DFT results

Measurements on In0.4Ga0.6P (alloy, F-43m) find an optical gap of 1.85 eV (approximate, 3.5-4 nm film made by ion implantation on GaP(111), optical absorption). According to HISS+SOC, tetragonal ordered In₀.₄Ga₀.₆P [I4̄m2, No. 119] (at the lattice parameters of In₂Ga₃As₅) has a calculated band gap of 1.49 eV. At the DFT (r2SCAN) level, monoclinic In₃Al₃As₄Sb₂ [Cm, No. 8] shows a calculated band gap of 0.38 eV. According to hybrid DFT (HSE06), VMo3Cu4Al4 [I4mm] has a calculated band gap of 0.00 eV. According to HISS+SOC, hexagonal Mg₃Zr [P6̄m2, No. 187] has a calculated band gap of 0.00 eV. According to DFT (r2SCAN), anti-Ruddlesden–Popper Ca₄Bi₂O (under +2.25% shear between [001] and [110]) has a calculated band gap of 1.15 eV. At the BLYP level, tetragonal Sr₄IrRu [P4/mmm, No. 123] shows a calculated band gap of 0.00 eV. At the DD-RSH-CAM level, BiGaO3 [Pmc21] shows a calculated band gap of 4.33 eV. According to DFT (LDA), MgCd2Se3 [Cmc21] (-1% biaxial strain in the (001) plane) has a calculated band gap of 1.01 eV. According to DFT (LDA), tetragonal LaPtBi₂ [P4/nmm, No. 129] has a calculated band gap of 0.00 eV. According to hybrid DFT (HSE06), tetragonal AgCuBi₂Se₄ [I4̄, No. 82] (at 4 gigapascals) has a calculated band gap of 1.03 eV. Measurements on Ba2BiInS5 (Cmc21) find a band gap of 1.55 eV. According to hybrid DFT (HSE06), orthorhombic Ba₂BiInS₅ [Cmc2₁, No. 36] has a calculated band gap of 2.35 eV. At the GAM level, tetragonal Ti₂Ir [I4/mcm, No. 140] (at the lattice parameters of Zr₂Ir) shows a calculated band gap of 0.00 eV. According to optB88-vdW, tetragonal CaHf₂Ir₂ [I4/mmm, No. 139] has a calculated band gap of 0.00 eV. At the N12 level, rhombohedral ordered W₀.₅Mo₀.₅O₃ [R3m, No. 160] (at 4 gigapascals) shows a calculated band gap of 1.88 eV. According to DFT (r2SCAN), triclinic LiCuGa₂SeS₃ [P1, No. 1] has a calculated band gap of 1.87 eV. According to TASK, AlSiCN [P3m1] (at 8 GPa) has a calculated band gap of 4.46 eV.